Computed values

a (101̄0)-oriented trigonal Sc₂Ir₃Ga surface in #164 (11.5 Å film) was studied in rev-vdW-DF2, where its D(E) averaged from about 0.2 eV below to about 0.2 eV above EF equals 0.506 states/eV per atom.
tetragonal RuPt₈ in #139 was studied in HISS, where its D(E) averaged from about 0.2 eV below to about 0.2 eV above EF equals 0.975 states/eV per atom.
tetragonal Ta₂NiPtSi₂ in #115 was studied in mBEEF, where its atomic volume equals 16 Å^3/atom.
Within r2SCAN, monoclinic Zr₂Ta₃Ge₄ in #14 is found to have a D(E) averaged from about 0.4 eV below to about 0.4 eV above EF of 0.340 states/eV per atom.
Within r²SCAN+SOC, the (010) surface of Ru3GaAl2 in Cmmm (6.3 Å film) is found to have a D(E) averaged from about 0.2 eV below to about 0.2 eV above EF of 0.865 states/eV per atom.
orthorhombic EuMgBi₂ in #69 was studied in HSE06, where its largest on-site spin moment equals 7.011 μ_B.
A neutral Se vacancy (site 1 of 4) in Mg2PbSnSe4 in Pmm2 (32-atom cell) was studied in HSE06, where its calculated largest Eg near the Fermi energy equals 0.712 eV and its calculated energy of the lowest unoccupied state relative to the highest occupied state equals 0.712 eV.
Within HISS, a (0 0 1) slab of orthorhombic scandium chromite (ScCrO₃) in #62 (5.0 Å film) (remark: not the ground state) is found to have an ionization potential (IP) of 7.2 eV.
A palladium-for-aluminum substitution (13-fold site) in triclinic Fe₃Al₂Si₃ in #2 (1 in 8) was studied in r2SCAN, where its substitutional energy equals 1.5 eV.
Within rVV10, an arsenic-for-selenium substitution (site 1 of 4) in monoclinic TiZr₂TaSe₈ in #12 (1 in 16) is found to have a D(E) averaged from about 0.4 eV below to about 0.4 eV above EF of 0.377 states/eV per atom.
A (010)-oriented film of strontium tungstate (SrWO₄) (about 12 Å thick (on the ordered crystal's own axes), with Se for the outermost O) was studied in TASK, where its CBM depth below vacuum equals 4.3 eV.
Pt2Au2Cu3 in P-1 was studied in r2SCAN, where its atomic volume equals 14 Å^3/atom.